DFT results

Task: estimate the DFT (r2SCAN) result for BiMgNbO6 (P-421m).
Answer: net magnetic moment μ 0.00 μB/atom

Task: estimate the DFT (r2SCAN) result for Li8TlBi2InO12 (P2).
Answer: volume 10.6 Å³/atom

Task: estimate the r2SCAN+rVV10 result for the (010) surface plane of RbErZnSe3 (Cmcm).
Answer: specific surface energy 0.39 J/m^2

Task: estimate the DFT (r2SCAN) result for Cu8NiIn7Te16 (P-4).
Answer: E_f -0.33 eV atom⁻¹

Q: What does HSE06+D3 give for Mg3RuI8 (P63mc)?
A: The calculated band gap is 2.92 eV.

Task: estimate the DFT (r2SCAN) result for Cu4Al3Te7 (C2).
Answer: bulk modulus K 56 GPa

Task: estimate the hybrid DFT (HSE06) result for Ca4SiS2 (Cmcm).
Answer: calculated band gap 0.29 eV

Task: estimate the r2SCAN+rVV10 result for Sr3Sc2O5Te (P4/mmm).
Answer: net magnetic moment μ 0.00 μB/atom

Task: estimate the DFT (r2SCAN) result for BaThAlP3 (Cmcm).
Answer: E_f -1.29 eV atom⁻¹

Q: What does r2SCAN+rVV10 give for BiMgSbO6 (P42nm)?
A: The calculated density is 7.01 g/cm³, the energy relative to the most stable decomposition products is 12 meV/atom and the cohesive energy per atom is 4.40 eV atom⁻¹.

Task: estimate the DFT (r2SCAN) result for La2MgIrO6 (P21/c).
Answer: net magnetic moment μ 0.00 μB/atom

Q: What does DFT (r2SCAN) give for SrCa2Ni3Ir3 (P2)?
A: The E_f is -0.33 eV atom⁻¹.